Calculated properties

| Crystal | Space group | Case | Method | Remark | Result |
|---|---|---|---|---|---|
| orthorhombic PuPd₂Si₂ | No. 69 | neutral interstitial N, 30-atom simulation cell | PBEsol | - | electronic DOS in a window of about ±0.4 eV centered on the Fermi energy 1.572 states/eV per atom; spin polarization near EF 0.46 %; total magnetic moment per cell 0.350 Bohr magnetons; largest local spin magnetic moment μ_spin 4.866 Bohr magnetons |
| cubic MgPtAs | No. 216 | neutral vacant Mg site, 48-atom simulation cell | HSE06 | - | electronic DOS in a window of about ±0.4 eV centered on the Fermi energy 0.350 states/eV per atom |
| hexagonal Ba₂Sr₃Al₅Sn | No. 187 | substitutional Ga impurity at the Al site (3-fold site), substituted fraction x = 1/20 | HSE12s | doubtful | electronic DOS in a window of about ±0.4 eV centered on the Fermi energy 0.286 states/eV per atom |
| cubic TaRhCo₄ | No. 216 | - | r2SCAN+rVV10 | - | electronic DOS in a window of about ±0.4 eV centered on the Fermi energy 1.024 states/eV per atom; spin polarization near EF -59.65 %; largest local spin magnetic moment μ_spin 1.858 Bohr magnetons |
| tetragonal Ca₂AlO₄ | No. 139 | neutral vacant Al site, 35-atom simulation cell | mBEEF | - | electronic DOS in a window of about ±0.4 eV centered on the Fermi energy 0.678 states/eV per atom |
| tetragonal Y₃TaPt₁₂ | No. 123 | neutral vacant Pt site (site 2 of 5), 32-atom simulation cell | HISS | - | electronic DOS in a window of about ±0.4 eV centered on the Fermi energy 0.350 states/eV per atom |
| cubic UGa₃ | No. 221 | substitutional Pb impurity at the Ga site, substituted fraction x = 1/24 | PBEsol | - | electronic DOS in a window of about ±0.4 eV centered on the Fermi energy 1.244 states/eV per atom; total magnetic moment per cell 0.000 Bohr magnetons; largest local spin magnetic moment μ_spin 1.926 Bohr magnetons |
| Y9Cu2Pd22Au3 | P1 | far pair | r²SCAN | - | electronic DOS in a window of about ±0.4 eV centered on the Fermi energy 0.393 states/eV per atom; defect pairing energy (negative when pairing is favourable) 0.086 eV |